DFT results

At the r²SCAN+rVV10 level, a surface Mo atom (bonded to O and 10 Mo, and to O of the adsorbate; 1.0 Å below the adsorbate-free surface's top heavy atom) beside reacted Hf(MeCp)2Me(OMe) (split into C13H17HfO (on Mo and O) and CH3 (on Mo)) on half-monolayer (2×1) phase of O in triply coordinated sites on Mo(110) (θ = 0.55 nm⁻²) (remark: other products may be lower) shows an interatomic distance between bonded Mo and O atoms of 2.09 Å, a length of the shortest molybdenum–molybdenum bond of 2.58 Å, a longest Mo–Mo bond of 3.28 Å and a Mo–O bond length to the adsorbate of 2.34 Å.